At the rev-vdW-DF2 level, an AlW(110) slab (P4/nmm, no. 129) (slab thickness = 11.5 Å) shows a mean density of states in a window of roughly ±0.2 eV centred on E_F of 0.461 states/eV per atom.
According to PBEsol, a neutral N vacancy (site 1 of 6) in W4VTiN6 (Pm, no. 6) (calculated in a cell of 24 atoms) has a mean density of states in a window of roughly ±0.4 eV centred on E_F of 0.347 states/eV per atom.
At the MACE-MPA-0 (machine-learned potential) level, CaKP (P4/nmm, no. 129) shows a mean atomic volume of 30.8 Å³/atom.
According to r2SCAN+rVV10, Au substituting for Mg (site 2 of 2) in Zn3CdMg2Te6 (P1, no. 1) (1 out of 4) (remark: doubtful: it includes the strain energy of another functional's geometry) has an energy of substitution of 2.71 eV.
At the HSE12 level, a neutral Cu vacancy in Ni5CuGe2 (Pbam) (32-atom cell) shows a mean density of states in a window of roughly ±0.4 eV centred on E_F of 0.262 states/eV per atom.
At the PBEsol level, Ti substituting for Cr in CrCdRbCl6 (P312, no. 149) (1 out of 6) shows a net spin magnetic moment per cell of 16 Bohr magnetons and a largest atomic spin magnetic moment of 2.730 Bohr magnetons.
At the DD-RSH-CAM level, GaIn2NaF6 (Fm-3m, no. 225) shows a calculated widest gap in the density of states around E_F of 5.286 eV and a calculated ε(lowest unoccupied) − ε(highest occupied) of 5.286 eV.
According to r2SCAN, a neutral Au vacancy in ZnAuY2 (P4/mmm, no. 123) (calculated in a cell of 32 atoms) has a mean radial shift ⟨Δr⟩ of the defect's first neighbours (negative if inward) of -0.012 Å and a maximum displacement of a host atom from its unrelaxed position of 0.051 Å.
At the PBEsol+DMFT level, Co3Pt2Pd2Ni (P-4m2) shows a maximum dynamically screened moment of a d shell in the paramagnetic state of 1.772 Bohr magnetons and a maximum equal-time d-shell moment of 1.966 Bohr magnetons.
According to HSE06, HgCoC4N4Se4 (P1) has a calculated widest gap in the density of states around E_F of 3.127 eV, a calculated ε(lowest unoccupied) − ε(highest occupied) of 3.127 eV and a largest atomic spin magnetic moment of 2.564 Bohr magnetons.
According to HSE06, Ni2Pd2ScY11 (Pm, no. 6) (two solute atoms far from each other) has a calculated ε(lowest unoccupied) − ε(highest occupied) of 0.000 eV.
At the HSE06 level, Pb substituting for Ge in A15 Nb3Ge (Pm-3n) (1 in 8) shows a mean density of states in a window of roughly ±0.4 eV centred on E_F of 0.842 states/eV per atom.